Simulation summary

alpha-cristobalite silica (P4_12_12, no. 92), (100)-oriented surface, 5.0 Å film by MACE-MPA-0 (machine-learned potential) -> surface energy σ 0.7 J m-2; vs observed: SiO2 (phase not stated): mean surface energy = 0.287 J/m²